Simulation summary

hydroxylated bixbyite In2O3(111), with 3.4 bridging OH per nm², C atom (in C2H6Ga; bonded to 3 H and Ga; C-Ga 1.97 Å) of the adsorbed product of the step O-H* + GaMe3 → O-GaMe2* + CH4, coverage 0.56 per nm² by PBEsol ΔSCF on r²SCAN+rVV10 geometries (remark: its lab check passed, but had no case like this; the product may have lower forms) => core-level C 1s binding energy (from the vacuum level of the adsorbate-free surface, calibrated to one measured line) 288.32 eV
Ta₄N₅ [I4/m], interstitial Na atom (Naᵢ) by RPBE on r²SCAN geometries (remark: not checked against measurements) => solution energy (against bulk Na) 0.94 eV
monoclinic hafnium(IV) oxide [P2₁/c], N at the O position next to Ca at the Hf position (N_O–Ca_Hf), charge +3, on the O site with 3 Hf at 2.04 to 2.14 Å, atom: N with 3 O at 1.40 to 1.46 Å and 3 Hf at 2.61 to 2.69 Å, part of the defect by r²SCAN ΔSCF (remark: such values missed their lab check) => core-level N 1s binding-energy shift (relative to N on O's site at charge -1) 9.28 eV, initial-state part of the N 1s shift (relative to N on O's site at charge -1) 8.43 eV, final-state (screening) part of the N 1s shift (relative to N on O's site at charge -1) 0.85 eV
bare Pt(111), Cl atom (bonded to 3 Pt of the surface) of the adsorbed product of the step SiH2Cl2 → SiH2Cl* + Cl*, coverage 0.94 per nm² by r²SCAN+rVV10 (remark: the program warned about the relaxation's electronic state; the product may have lower forms) => shortest bond length Cl-Pt (to the surface) 2.47 Å, longest bond length Cl-Pt (to the surface) 2.48 Å, height above the adsorbate-free surface's top heavy atom 1.8 Å
(101)-oriented alpha-cristobalite SiO₂ with 4.9 Q3 Si-OH surface sites per nm², band of the bend of CH bonded to two C and Hf (mixed with the bend of OH bonded to Si; skeletal bend at CH bonded to two C and Hf; the 5th highest in wavenumber of 5 such; 9 modes per cell) at the reacting site after the step O-Hf(C5H5)2Cl* + H2O → O-Hf(C5H5)2(OH)* + HCl (earlier: HfCp2Cl2 binds at O-H and loses Cl as HCl), 1.6 nm² supercell by r²SCAN+rVV10 (remark: the product may have lower forms) => share of the named motion in the band 68 %
product complex of the gas-phase ligand exchange Ni(CH2CHCH2)Cp + SiH2I2 → NiCpI + SiH2ICH2CHCH2, multiplicity: singlet by ωB97X-D3(BJ) => Ni-C distance (bond that the reaction breaks) 2.03 Å, Ni-C Mayer bond order (bond that the reaction breaks) 1.21, Si-I distance (bond that the reaction breaks) 3.93 Å, Si-I Mayer bond order (bond that the reaction breaks) 0.00, Ni-I distance (bond that the reaction forms) 2.48 Å, Ni-I Mayer bond order (bond that the reaction forms) 0.92
hexagonal boron nitride, Mg at the B position next to a B antisite on the N site (Mg_B–B_N), at the measured lattice, charge +2, spin 1/2, about Cs symmetry, nucleus: B with 3 N at 1.53 to 1.62 Å, part of the defect and with the most spin by DD-PBE0 on HSE06 geometries (remark: the sign means little, as η is near 1) => quadrupole coupling eQVzz/h of ¹¹B -0.78 MHz
clean InP(110) slab, etch step SF4(g) → 2 F (each on 1 In) + SF2 (on 1 P) (SF4 breaking its S-F bond), surface unit cell of 1.47 nm² by RPBE//r²SCAN+rVV10 (remark: not checked against measurements; the saddle may be that of another motion) => activation barrier (from the start of the path) 0.25 eV, transition-state energy (relative to the separated reactants) 0.16 eV, reverse barrier 0.98 eV
MgO [Fm-3m], Ni on Mg's site, charge 0, spin 1, about Oh symmetry, nucleus: O with 5 Mg at 2.10 Å and 1 Ni at 2.11 Å, 2.11 Å from the atom with the most spin, mean of 6 alike by PBEsol on HSE06 geometries => isotropic ¹⁷O hyperfine coupling a -19.0 MHz, axial ¹⁷O hyperfine coupling b (A∥ = a + 2b) -6.49 MHz, quadrupole coupling eQVzz/h of ¹⁷O -2.10 MHz, net spin on the atom (in its Voronoi cell) 0.068 electrons
amorphous In-Ga-Zn oxide (In:Ga:Zn = 2:1:3), Zn atom (bonded to 5 O at 1.89 to 2.41 Å), defect-free, quenched sample 4 by LAK on r²SCAN geometries (remark: such values missed their lab check; a learned potential made the glass) => quadrupole coupling C_Q of ⁶⁷Zn -22.3 MHz
migration of the O atom deeper into CoSi₂ at its Si-terminated (111) surface, adsorbed oxygen at 10.1 atoms per nm² (5 per cell), only the most loosely bound atom below the surface, moving from its most favorable site at most 2.58 Å deep to the most favorable one between 2.58 and 5.16 Å deep by RPBE on rescaled rev-vdW-DF2 geometries (remark: not checked against measurements; the thin clean slab is slightly more stable with its upper planes slid; the layer reconstructs the surface, and other reconstructions may be lower; metastable, as a structure with a displaced host atom lies over 1 eV lower; the saddle leads to a state with a displaced host atom; not the effective barrier, as the route passes a lower minimum that would trap the atom) => energy of the saddle point relative to the starting site (without zero-point energy) 0.80 eV
the gas-phase dissociative electron attachment e⁻ + V(NtBu)Cl3 → VCl3 + NtBu⁻ by r²SCAN-D4//ωB97X-D3(BJ) (remark: not checked against measurements; the double hybrid and the other functionals disagree) => thermochemical threshold energy at 0 K 3.92 eV
theta-Al2O3 [C2/m], La migration by the interstitial mechanism, path: the lowest for long-range travel along one line, charge +3 by DFT-r2SCAN (remark: a rival form or path lies close; not checked against measurements) => migration barrier at a hydrostatic volume change of -1.5% 1.811 eV, migration barrier at a hydrostatic volume change of +1.5% 1.544 eV, migration barrier at +2% biaxial strain in the (001) plane 1.490 eV, migration barrier at -1% strain under uniaxial stress along [100] 1.857 eV, migration barrier at +1% strain under uniaxial stress along [100] 1.492 eV
amorphous In-Zn mixed oxide with a molar In-to-Zn ratio of 5:1, In atom (bonded to 5 O; 2.32 Å from the defect) at an O vacancy holding two H (charge +2; as one H on metal and a hydroxyl; the missing O was bonded to 3 In; nearest metals In at 2.0 Å, In at 2.1 Å, In at 2.3 Å, Zn at 3.4 Å and In at 3.6 Å) by DFT-r2SCAN (remark: not checked against measurements; a learned potential made the glass; without the cell's charged background, about 0.2 eV higher per unit of positive charge; with the core hole its sign may differ) => initial-state In 1s binding-energy shift (relative to its element's mean in the defect-free film) 0.99 eV, initial-state In 1s binding-energy shift (relative to the same atom without the defect) 0.77 eV
coherent, periodic multilayer of rock-salt-type MgO and ZnO with layers parallel to (111), 2 cation layers alternating with 2, no applied stress, R-3m space group by DD-PBE0 on r²SCAN+rVV10 geometries (remark: not checked against measurements) => computed band gap 4.86 eV
amorphous InGaZnO₄ (a-InGaZnO₄), O atom (bonded to 1 In and 2 Zn; 2.97 Å from the defect) at an O vacancy with one H 2.2 Å away (charge -1; as H on metal; the missing O was bonded to 1 In, 1 Ga and 1 Zn; the metals nearest to the vacant site are In at 1.6 Å, Ga at 1.7 Å, Zn at 2.5 Å, Zn at 2.7 Å and Ga at 3.7 Å) by DFT-r2SCAN (remark: not checked against measurements; a learned potential made the glass; metals trap two of the electrons, and in HSE06 such forms are almost never as stable as charge +1; without the cell's charged background, about 0.2 eV higher per unit of positive charge; with the core hole its sign may differ) => initial-state O 1s binding-energy shift (relative to its element's mean in the defect-free film) -0.35 eV, initial-state O 1s binding-energy shift (relative to the same atom without the defect) -0.04 eV
interstitial Cl in non-crystalline In-Zn oxide of metal ratio In:Zn = 2:1, E_F = E_CBM, μ = ½E(Cl₂) by DFT-r2SCAN (remark: a learned potential made the glass; not checked against measurements) => standard deviation over sites of the formation energy (charge -1) 0.25 eV
bare AlN(10-10), surface Al atom (bonded to 3 N, and to N of the adsorbate; 0.1 Å above the adsorbate-free surface's top heavy atom; Al-N 1.87 to 1.89 Å, Al-adsorbate N 1.87 Å; one of 2 alike) beside reacted Sn(NMe2)4 (split into C4H12N2Sn (on Al and N), C2H6N (on Al and N) and C2H6N (on Al)), coverage 0.59 per nm² by HSE06 ΔSCF on r²SCAN+rVV10 geometries (remark: its lab check passed, but had no case like this; its calibration, in a metal, may not carry over; other products may be lower) => core-level Al 2p3/2 binding energy (from the vacuum level of the adsorbate-free surface, calibrated to one measured line) 77.63 eV
+3.0% biaxially strained clean GaAs(110), neutral Si atom on Ga's site, surface cell area 1.44 nm² by r²SCAN+rVV10 => Bader charge of the Si atom (in the top atomic layer) 0.73 e, Bader charge of the Si atom (in the second atomic layer) 1.04 e, Bader charge of the Si atom (in the fourth atomic layer) 1.03 e, Bader charge of the Si atom (in the sixth atomic layer) 0.85 e
surface reaction CH₃CCHCCH_ads → CH₃CCHC_ads + CH_ads on Ni₂Al₃(10-11), Al termination by RPBE//rev-vdW-DF2 => activation barrier from the adsorbed reactant 1.50 eV
YAG (Y3Al5O12) [Ia-3d], Li on Y's site, in the growth that favours it most, with chemical potentials relative to the elements of -2.97 eV for Li and -8.29 eV for Y by r²SCAN with HSE06 band edges + a polaron self-interaction correction (remark: not checked against measurements) => formation energy with Fermi level at valence band top (charge -1) 5.33 eV
Ta_2/Ge(100)-p(2×2), clean, asymmetric dimers, putative ground state, reactive adsorption included by DFT-PBEsol (remark: the same calculation in r2SCAN+rVV10 missed its lab check; an atom lies within the surface; the lowest form lies wholly beneath the top layer; it reacts with the surface, and a lower structure may well be missing) => energy per atom relative to the bulk metal 1.05 eV
zincite (zinc monoxide), interstitial Ni atom (Niᵢ), charge state +2, 2 unpaired electrons by r²SCAN + T-matrix (remark: not checked against measurements; the defect's scattering is probably a little low; a charged defect's resonance can depend on the cell's size; leaves out scattering by the defect's spin or reorientation) => lowest resonant phonon-scattering frequency (sharp or broad, from the scattering phase shifts) 2.2 THz
6L MoS₂ with layer sequence AbA–BcB–AbA–CaC–BcB–CaC (bottom to top), stacking sequence read from the bottom up, capital letters denote anions by r²SCAN+rVV10 (remark: not checked against measurements) => share of the conduction band minimum on layer 5 from the bottom 100 %, share of the conduction band minimum on layer 6 from the bottom 0.00 %